Bi2SbGaTe6 [Cm] / rev-vdW-DF2 / E_form: -0.17 eV atom⁻¹
Ca4SiI4 [P-43m] / PET-OMAD-S (machine-learned potential) / E_form: -1.00 eV atom⁻¹
TaMoIr2Si2 [Pmc21] / DFT (PBEsol) / E_form: -0.71 eV atom⁻¹
Ag2InSn [P4/mmm] / DFT (PBE) / E_form: 0.05 eV atom⁻¹
SnGe4STe4 [R3m] / SCAN (remark: doubtful: it includes the strain energy of another functional's geometry) / E_form: -0.11 eV atom⁻¹
TiWRu2 [P4/mmm] / PET-OMat-S (machine-learned potential) / E_form: -0.27 eV atom⁻¹
Ge2SSe [Pmc21], 2D slab, 1 layer / DFT-LDA (remark: doubtful: it includes the strain energy of another functional's geometry) / E_form: -0.17 eV atom⁻¹
Al6As2PSb3 [P31m] / DFT-LDA (remark: doubtful: it includes the strain energy of another functional's geometry) / E_form: -0.27 eV atom⁻¹
Cs3KF4 [Pm-3m] / rSCAN (remark: doubtful: it includes the strain energy of another functional's geometry) / E_form: -2.80 eV atom⁻¹
WHfO4 [Pmmm] / DFT (PBEsol) / E_form: -2.60 eV atom⁻¹
WMo [Cmmm] / DFT (PBE) / E_form: 0.00 eV atom⁻¹
WC-type TaC / RPBE (remark: doubtful: it includes the strain energy of another functional's geometry) / E_form: -0.24 eV atom⁻¹; vs expt.: TaC (Fm-3m): formation enthalpy -143.6 kJ/mol (298 K)